Calculations on zinc blende Al0.67Sc0.33N with In on 2.08% of the cation sites (stress-free, one quasi-random Al31Sc16InN48 cell) with r2SCAN meta-GGA (remark: not checked against measurements) yield a cell length a of 4.550 angstrom.
Calculations on a Ga substitutional on Al in B2 RuAl (Pm3̄m) with RPBE (remark: not checked against measurements) yield a relaxation volume ΔV_rel of 0.6 Å^3, a slope of the defect formation energy versus biaxial strain in the (001) plane (tensile positive) of -8 meV/% and a dE_f/dε (uniaxial stress ∥ [100], tensile ε > 0) of -3 meV/%.
With HSE06 on r2SCAN geometries, we obtain for an O atom (bonded to 1 In, 2 Ga and 1 Zn; 2.43 Å from the defect) at an O vacancy (charge 0; the missing O was bonded to 2 In, 1 Ga and 1 Zn; nearest metals Zn at 1.8 Å, In at 1.8 Å, Ga at 2.3 Å, In at 2.6 Å and Zn at 3.3 Å) in amorphous In-Ga-Zn oxide (In:Ga:Zn = 1:3:6) (remark: such values missed their lab check; a learned potential made the glass; it may ionize in a larger cell) a C_Q(¹⁷O) of -3.05 MHz.
With B2GP-PLYP-D3(BJ)//ωB97X-D3(BJ), we obtain for the gas-phase dissociative ionization e⁻ + RhCp(CO)2 → RhCp(CO)⁺ + CO + 2 e⁻ (remark: not checked against measurements) a thermochemical onset at 0 K of 9.42 eV.